Within r2SCAN+U+rVV10, CsLiMnCl4 (P21/m) is found to have a formation energy per atom of -1.9 eV atom⁻¹.

Within r2SCAN meta-GGA, the hafnium titanium palladium arsenide Hf₂TiPd₄As₄ (Pm) is found to have a formation energy per atom of -0.8 eV atom⁻¹.

the La-Cu compound LaCu₅ (F4̄3m) was studied in r2SCAN meta-GGA, where its formation energy per atom equals -0.1 eV atom⁻¹. When LaCu5 (P6/mmm) is measured, the formation enthalpy is -75.7 kJ/mol (298 K).

Within r2SCAN+rVV10, the thallium cerium uranium sulfide Tl₄CeU₃S₁₂ (Im3̄m) is found to have a formation energy per atom of -1.2 eV atom⁻¹.

Within r2SCAN+rVV10, the Cs-In-Bi compound Cs₃In₂Bi₃ (Cmcm) is found to have a formation energy per atom of -0.5 eV atom⁻¹.

Within r2SCAN+U, the strontium calcium manganese oxide Sr₃Ca₅Mn₈O₂₁ (P1) is found to have a formation energy per atom of -2.5 eV atom⁻¹.

H₃O₄SCl (Pnma) was studied in r2SCAN+rVV10, where its formation energy per atom equals -1.1 eV atom⁻¹.

the rubidium lithium uranium sulfide RbLi₃U₄S₁₂ (Im3̄) was studied in r2SCAN meta-GGA, where its formation energy per atom equals -1.5 eV atom⁻¹.

Ti9NbAl2 (P4/mmm) was studied in r2SCAN meta-GGA, where its formation energy per atom equals -0.1 eV atom⁻¹.

the Ba-Ca-Pt-Bi compound Ba₂CaPt₄Bi₃ (P4̄m2) was studied in r2SCAN+rVV10, where its formation energy per atom equals -0.8 eV atom⁻¹.

Within r2SCAN meta-GGA, the rubidium cobalt titanium sulfide RbCoTiS₃ (P2₁/m) is found to have a formation energy per atom of -1.3 eV atom⁻¹.

Fe₃V₂SbP₆O₂₄ (R3) was studied in r2SCAN+U, where its formation energy per atom equals -2.2 eV atom⁻¹.

Within r2SCAN meta-GGA, the calcium scandium platinum germanide Ca₂ScPt₄Ge₃ (P4̄m2) is found to have a formation energy per atom of -1.0 eV atom⁻¹.

ScZr2Zn (I4/mmm) was studied in r2SCAN meta-GGA, where its formation energy per atom equals -0.2 eV atom⁻¹.

Within r2SCAN+rVV10, the thallium copper platinum chloride TlCuPtCl₆ (P312) is found to have a formation energy per atom of -0.8 eV atom⁻¹.

TbErGeBr2 (P3m1) was studied in r2SCAN+rVV10, where its formation energy per atom equals -1.7 eV atom⁻¹.